Calculated properties

Compound & Symmetry & Case & Functional & Remark & Result \\
\hline
Pr$_2$Fe$_2$O$_3$S$_2$ & I4/mmm & - & PBEsol+DMFT at 600 K with no U on the anions & 4f levels left out & photon energy at which an insulator's absorption reaches 5 per μm by DMFT 2.8 eV; absorption coefficient at 633 nm by DMFT 0.9 per μm; reflectance at 633 nm by DMFT 21 %; gap of the paramagnet in DMFT's optics 1.5 eV; solar absorptance of a 200 nm film by DMFT 22 % \\
MgGa$_2$SnN$_4$ (112) surface & I-42m & - & r2SCAN & may be polar & surface energy 2.05 J/m² \\
monoclinic TiAlNd$_2$O$_5$N & P2$_1$/m, monoclinic & gap: G0W0 & G₀W₀@r²SCAN & 4f levels left out & calculated least direct gap by G0W0, before the exciton 3.42 eV \\
Ti$_3$Po$_2$O$_{10}$ & C2/c & - & r2SCAN & - & energy of formation -2.42 eV per atom \\
(NO$_2$)BiF$_6$ & Cmmm & - & r²SCAN+rVV10 & - & energy of formation -1.49 eV per atom \\
Zr$_3$NiRu$_2$SnTe$_2$ & Pnma & - & a learned potential, on a structure that the potential relaxed and DFT didn't & - & volume by a learned potential, on a structure that it relaxed and DFT didn't 19.91 Å³ per atom; formation energy by a learned potential, on a structure that it relaxed and DFT didn't -0.685 eV per atom; energy above rivals by a learned potential, on a structure that it relaxed and DFT didn't 125 meV per atom \\
Sn3Te2Se & Pnma & temperature: 900, bands: hse06, carriers: electrons, doping: 19 & strained cells' levels (r²SCAN, without spin-orbit coupling) & - & electrons' deformation potential 3.7 eV \\
Sr2NbO4 & I4/mmm & - & PBEsol & - & energy of formation -2.87 eV per atom \\
HgIn$_6$Te$_4$ & P-1 & - & r²SCAN+rVV10 & - & bulk modulus 36 GPa \\
K$_2$NiO$_3$ & Cmcm & - & r²SCAN+U & - & density 2.90 g/cm³; energy above competing phases 108 meV/atom \\
ordered CdGeAs$_{1.5}$P$_{0.5}$ & C2 & - & HSE06 & - & calculated band gap 0.82 eV \\
ordered Ga$_{0.25}$Al$_{0.75}$N & R3m & - & r2SCAN & - & energy of formation -1.36 eV per atom \\
Hf$_2$Ir$_5$AlB$_2$ & P4/mbm & - & PBEsol & - & energy of formation -0.85 eV per atom \\
CoTe & F-43m & - & r²SCAN+rVV10 & - & net moment 0.00 μB per atom \\
Sr$_3$LaTi$_4$N$_8$ & Cmm2 & - & r²SCAN, harmonic & - & lowest optical phonon at Γ (negative if imaginary) by r2SCAN 67 cm⁻¹; highest phonon at Γ without the LO shift by r2SCAN 752 cm⁻¹; lowest phonon among the waves that double the cell (negative if imaginary) by r2SCAN 40 cm⁻¹; most imaginary phonon (negative, or 0 if there is none) by r2SCAN 0 cm⁻¹; top of the phonon spectrum by r2SCAN 759 cm⁻¹; mean phonon frequency by r2SCAN 333 cm⁻¹ \\
K$_4$ZnSeS$_2$ (001) surface & P2$_1$/c & - & r2SCAN & - & ionization potential 3.97 eV \\